SOGGA run on BiO₂S₂Sb (space group Cmcm, orthorhombic) finished: volume per atom = 17.6 Å³/atom